Simulation summary

| crystal | space group | case | method | remark | result | experimental value |
|---|---|---|---|---|---|---|
| Ti2VMo5N4 | Pmm2 | neutral point defect Ti_Mo (site 1 of 5), 24-atom cell, μ_i = μ_i(pure element) | SG4 | doubtful: it includes the strain energy of another functional's geometry | formation energy -1.47 eV | - |
| YPd6Ga4 | P-6m2 | neutral point defect Y_Pd (4-fold site), cell size N_atoms = 33 | r2SCAN | - | density of states within about 0.4 eV of the Fermi level 0.379 states/eV per atom | - |
| TiAl2 | Pmmn | (100) surface plane, 7.7 Å slab | LDA | doubtful: it includes the strain energy of another functional's geometry | surface energy 1.63 J/m2 | - |
| Ag6InSn | P-6m2 | neutral point defect Sn_i, cell size N_atoms = 24 | mBEEF | doubtful | density of states within about 0.4 eV of the Fermi level 0.260 states/eV per atom | - |
| HfTiS2Se2 | Pm | atomically thin sheet, 1-layer-thick film | PET-OMAD-S (machine-learned potential) | doubtful: it includes the strain energy of another functional's geometry | formation energy -1.32 eV/atom | - |
| InGa3Al2N6 | P31m | - | PBEsol | - | formation energy -0.78 eV/atom | - |
| SrRuSi2 | - | slab model of the (010) surface, roughly 8 angstroms thick, using the ordered phase's crystallographic axes | r2SCAN | - | theoretical band gap 0.00 eV | - |
| YAu6Al | C2/m | - | r2SCAN | - | bulk modulus 124 GPa | - |
| Mg2Zn2SSe3 | Cm | - | HSE06 | - | theoretical band gap 2.74 eV | - |
| alpha-SnO | P4/nmm | sheet, 1 layer | r2SCAN+rVV10 | - | electron affinity 2.45 eV | SnO (P4/nmm): electron affinity = 3.8 eV (printed film about 4 nm thick, UPS) |
| KZrF5 | Immm | (001) surface plane, 13.7 Å slab | HSE06 | - | theoretical smallest direct gap 8.134 eV | - |
| Pt2PdNi6 | P42/mnm | point defect Zn_Pd, on 1 of 4 sublattice sites | PBEsol | - | substitution energy -0.75 eV | - |
| Pb2CdSe3 | P-3m1 | (10-10) surface, 14.6 Å film | PBEsol | - | surface energy 0.43 J/m2 | - |
| CsCrTe2 | R-3m | (11-20) surface plane, 8.3 Å slab | PBEsol+DMFT | - | largest lasting moment of a d shell in the paramagnet 3.645 μB; largest instantaneous moment of a d shell 3.826 μB | - |
| Sr2ZnGa4Ge3 | P-4m2 | - | r2SCAN | - | lattice constant a 4.615 Å; lattice constant c 10.07 Å | - |
| InGeO3 | P-31m | (10-10) surface plane, 13.9 Å slab | PBEsol | - | ionization energy 5.67 eV | - |
| LaScTiIr2 | I-4m2 | (100) surface plane, 6.4 Å slab | PBEsol | - | work function 3.60 eV | - |
| Ag6InSb | P4/mmm | neutral Sb vacancy, 32-atom cell | rVV10 | - | density of states within about 0.4 eV of the Fermi level 0.284 states/eV per atom | - |
| CsCl-type CaHg | Pm-3m | point defect Ga_Hg, on 1 of 16 sublattice sites | r2SCAN | - | density of states within about 0.4 eV of the Fermi level 0.552 states/eV per atom | - |
| Y3Zn2Al7 | C2/m | point defect Zr_Y (16-fold site), on 1 of 9 sublattice sites | r2SCAN+SOC | - | density of states within about 0.4 eV of the Fermi level 0.358 states/eV per atom | - |
| LaNi2Ga | P63/mmc | (10-10) surface, 14.4 Å film | HSE06 | - | density of states within about 0.2 eV of the Fermi level 0.515 states/eV per atom | - |
| BaCuBiSe3 | P21/m | (010) surface, 4.2 Å film | HSEsol | doubtful: it includes the strain energy of another functional's geometry | surface energy 0.40 J/m2 | - |
| UPt2Sn | P63/mmc | In substituting for Sn, 1 in 8 | PBEsol | - | lattice constant a 4.122 Å; lattice constant c 11.45 Å; mean distance from the doped site to its 6 nearest neighbours 2.767 Å; change in volume per atom -0.146 % | - |
| Sn2S3Se | P3m1 | neutral Se vacancy, 24-atom cell | HSE06@PBE | - | theoretical widest gap near the Fermi level 0.789 eV; theoretical gap between filled and empty levels 0.789 eV | - |
| AgAl2Cu2 | P4/m | - | PET-MAD-S 1.6 (machine-learned potential) | - | formation energy -0.12 eV/atom | - |
| KCrSeTe | R3m | (11-20) surface plane, 7.9 Å slab | r2SCAN | - | theoretical band gap 0.30 eV | - |
| Cs2ThI6 | P-3m1 | (0001) surface, 13.7 Å film | PBEsol | - | theoretical smallest direct gap 3.150 eV | - |
| CaMg6Cu6 | P6/mmm | - | r2SCAN | - | lattice constant a 5.233 Å; lattice constant c 9.175 Å | - |
| YGe2NbO8 | I-4m2 | point defect Al_Ge (site 1 of 2), on 1 of 8 sublattice sites | TM | - | net spin moment of the cell 0.964 μB; largest spin moment on one atom 0.042 μB | - |
| MnAsSeS3 | P-1 | - | rev-vdW-DF2 | - | net magnetic moment 0.35 μB/atom | - |
| In2TeSe | P3m1 | neutral point defect V_Se (site 1 of 2), cell size N_atoms = 32 | r2SCAN+D3(BJ) | - | mean outward shift of the defect site's first shell of neighbours -0.242 Å; largest shift of a host atom 0.242 Å | - |
| CoSi4 | P3121 | neutral point defect V_Si (site 2 of 3), supercell of 30 atoms, under silicon-rich conditions | PET-OMAD-S (machine-learned potential) | - | formation energy 2.14 eV | - |